Calculated properties

a CuInP2S6-type monolayer of CuInP2S6, at -1% biaxial strain, relaxed from a polar start, dipole pointing up | r2SCAN+rVV10 (remark: this method missed its lab check) | height of the mobile cation above the layer's middle: 1.364 Å